DFT-PBEsol run on NiAl (space group Pm3̄m, cubic), randomly distributed Cl_Ni substitutional defects, 2.8 defects per 100 lattice sites, i.e. 6% of the Ni sublattice finished: typical Cl–Cl NN distance = 4.94 Å, typical shortest Cl–Ni distance for each Cl atom = 2.61 Å, typical shortest Cl–Al distance for each Cl atom = 2.40 Å, typical Ni–Ni NN distance = 2.80 Å, typical shortest Ni–Al distance for each Ni atom = 2.43 Å, typical Al–Al NN distance = 2.80 Å